First-principles data

F replacing C in 4H-SiC (4H polytype, charge +1, Cs symmetry) was studied in PBEsol at r2SCAN's lattice, where its average F–Si bond length over 2 bonds to the defect F equals 1.809 angstrom.